First-principles data

Calculations on Zn substituting for Al (Zn_Al) (next to 6 Al and 6 Mn) in MnAl2 in Cmcm (1 out of 24) with r2SCAN+rVV10 (remark: not the ground state) yield a D(E) averaged from about 0.4 eV below to about 0.4 eV above E_F of 0.439 states/eV per atom, a spin polarization ratio near the Fermi energy of -31.27 %, a net spin magnetic moment per cell of 29.08 μB and a maximum atom-resolved spin moment of 2.830 μB. Calculations on Cd substituting for Sc (Cd_Sc) in Li2ScMnS4 in P2/m (1 out of 4) with r2SCAN+rVV10 yield a D(E) averaged from about 0.4 eV below to about 0.4 eV above E_F of 0.189 states/eV per atom, a spin polarization ratio near the Fermi energy of 96.56 %, a net spin magnetic moment per cell of 15 μB and a maximum atom-resolved spin moment of 3.775 μB. With rev-vdW-DF2, we obtain for the neutral H interstitial (H_i) in NbRhCo4 in F-43m (calculated in a cell of 24 atoms) a D(E) averaged from about 0.4 eV below to about 0.4 eV above E_F of 1.360 states/eV per atom, a spin polarization ratio near the Fermi energy of -47.55 %, a net spin magnetic moment per cell of 20.15 μB and a maximum atom-resolved spin moment of 1.283 μB. Calculations on Sc2Co3Ga in R-3m with DFT (r2SCAN) (remark: doubtful: a missing or small moment may come from starting with too little spin, or none) yield a D(E) averaged from about 0.4 eV below to about 0.4 eV above E_F of 1.205 states/eV per atom.